DFT (PBEsol) run on InSe, sheet, +1.6% uniaxial strain in its plane, at right angles to a shortest lattice vector, other dimensions held finished: strain energy = 1.368 meV/atom, in-plane uniaxial stress (+ tensile, − compressive) = 0.850 N/m
CHGNet 0.3.0 (machine-learned potential) run on YLuO3 in #156, -3% biaxial strain parallel to (0001) finished: strain energy = 19.36 meV/atom, average in-plane stress (tensile positive) = -8.101 GPa
GFN1-xTB (tight binding) run on ordered Ge0.375Si0.625 in #8, +1.5% biaxial strain parallel to (100) finished: strain energy = 4.778 meV/atom, average in-plane stress (tensile positive) = 2.095 GPa
Tersoff (force field) run on Ge5Si7 in Cm, +1% biaxial strain in the (001) plane, other dimensions held finished: strain energy = 2.641 meV/atom, average in-plane stress (tensile positive) = 1.972 GPa